single adsorbed C atom on Si-terminated IrSi(011), cell axes ordered b < a < c by r2SCAN+rVV10//rev-vdW-DF2 (remark: the same calculation in rev-vdW-DF2 missed its lab check) → formation energy (against CH4(g) and H2(g)) 2.95 eV
the gas-phase dissociative ionization e⁻ + SeH(SMe) → Se(SMe)⁺ + H + 2 e⁻ by PBE0-D3(BJ)//ωB97X-D3(BJ) (remark: not checked against measurements) → thermochemical threshold energy at 0 K 11.18 eV
Al(CH₃) adlayer on the W(110) surface, 1.14 nm² cell by rev-vdW-DF2 (remark: not checked against measurements; lies above a mixture of thinner and denser layers in rev-vdW-DF2) → mean formation energy per adsorbate (3.5 per nm², against Al(s), CH4(g) and H2(g)) -0.95 eV
Cu_Al substitution at the Σ3 (112)[11̄0] STGB in CsCl-type RuAl, 4.59 solute atoms per nm² by r²SCAN (remark: a lower, rearranged form isn't counted) → shortest Cu-Al distance 2.51 Å, shortest Cu-Ru distance 2.58 Å, Bader charge of the Cu solute -0.15 e, expansion normal to the boundary, relative to the clean one -0.07 Å
SiO2 on Si(001) under 1.5% biaxial compression, Si atom (bonded to 1 H at 1.46 Å, 2 O at 1.62 to 1.76 Å and 1 Si at 2.31 Å; bonded to the added H; 0.2 Å into the Si from the interface) at interstitial H (charge +1; 0.5 Å into the amorphous SiO2 from the interface) in a stack by PBEsol ΔSCF on HSE06 geometries (remark: atoms' shifts narrowly missed their lab check; one small model of the interface; includes a wider rearrangement of the stack; a final state kept from drawing electrons into an empty level; the frozen core made Si's shifts 12% too large in test molecules) → core-level Si 2p binding-energy shift (relative to the mean line inside the Si without the defect) 2.59 eV, initial-state part of the Si 2p shift (relative to the mean line inside the Si without the defect) 1.57 eV, final-state (screening) part of the Si 2p shift (relative to the mean line inside the Si without the defect) 1.02 eV
clean copper (111) surface, inhibitor layer of 2,2,6,6-tetramethyl-3,5-heptanedione (enol) (bound by Hthd → C11H19O2* + ½ H2), 1.48 nm² cell by r2SCAN+rVV10 (remark: this method missed its lab check on layers' densities and losses) → reaction energy per added molecule (from 0 to 0.7 per nm²) -1.00 eV, reaction energy per added molecule (from 0.7 to 1.3 per nm²) -0.84 eV, reaction energy per added molecule (from 1.3 to 2 per nm²) 0.28 eV
Sb-doped wurtzite GaN with Sb on 8.33% of cation sites, stress-free, one quasi-random Ga44Sb4N48 cell by r2SCAN+rVV10 (remark: not checked against measurements) → lattice constant a 3.217 Å, lattice constant c 5.241 Å
amorphous InGaZnO4 of low density (5.53 g/cm³), O atom (neighbours Ga at 1.91 Å (which has 5 O), In at 2.22 Å (5 O), In at 2.24 Å (5 O), In at 2.26 Å (5 O); 2.45 Å from the defect) at an O vacancy holding one H (charge +1; as H on metal; the missing O was bonded to 3 In and 1 Ga; nearest metals Ga at 1.9 Å, In at 2.5 Å, In at 2.5 Å, In at 2.6 Å and Ga at 3.3 Å) by r²SCAN (remark: such values missed their lab check; a learned potential made the glass; the sign means little, as η is near 1) → quadrupole coupling C_Q of ¹⁷O 1.05 MHz, field-gradient asymmetry η 0.89
an isolated pair of neutral V atoms, lowest electronic state found by scalar-relativistic r2SCAN → highest occupied orbital energy (0.5 Å apart) -3.24 eV, highest occupied orbital energy (0.6 Å apart) -3.93 eV, highest occupied orbital energy (0.7 Å apart) -3.59 eV, highest occupied orbital energy (0.8 Å apart) -3.39 eV, highest occupied orbital energy (0.9 Å apart) -4.82 eV, highest occupied orbital energy (1 Å apart) -3.44 eV
zinc-blende GaAs (F-43m), Pt on Ga's site, net spin 1 μB at charge 0 and 0 μB at charge -1 by HISS (remark: the spin is unsure) → mass-weighted displacement ΔQ between the charge states (0/-1) 3.86 amu^½ Å, largest displacement of an atom between the charge states (0/-1) 0.18 Å
bare Co(0001), ordered monolayer of the phosphonic acid C12H27O3P (R-PO(OH)2 → RPO3H* + ½ H2, R = dodecyl), 3.81 molecules per nm², 1 per cell by rev-vdW-DF2 → number of gauche bonds in the tails 0 per cell, mean number of bonds to the surface 3 per molecule, mean bond length from the molecule's O to the surface's Co 2.13 Å
amorphous MoO₃, OH coverage 4.1 nm⁻² (native MoOx model), reaction MoO2(acac)2 → MoO2(acac)* + acac* (with further changes of bonds; MoO2(acac)2 = bis(acetylacetonato)dioxomolybdenum), 1.46 nm² cell by rev-vdW-DF2//r2SCAN+rVV10 (remark: not checked against measurements; one patch of a glass that a learned potential made) → reaction energy (from the separated reactants to the adsorbed products) -1.18 eV